First-principles data

LiNiF4 [C2/m, monoclinic] | r2SCAN+U | magnetic moment per atom: 0.00 μB/atom
LiNiPaO4 [Imma, orthorhombic] | r2SCAN+U | magnetic moment per atom: 0.00 μB/atom
CuZn2Cl6 [C2/c] | r2SCAN+U+rVV10 | magnetic moment per atom: 0.11 μB/atom
NbVCo3 [P-1] | r²SCAN | magnetic moment per atom: 0.00 μB/atom